First-principles data

| Formula | Symmetry | System | Theory | Remark | Result |
|---|---|---|---|---|---|
| RbIO3 | Pmn21 | - | rSCAN | doubtful: it includes the strain energy of another functional's geometry | E$_{f}$ -1.10 eV atom⁻¹ |
| AgSr$_{2}$GeSi$_{2}$ | Fmmm | C$_{Si}$, 1/8 substitution | GGA-PBEsol | - | N(E) within ~0.4 eV of E$_{F}$ 0.254 states/eV per atom |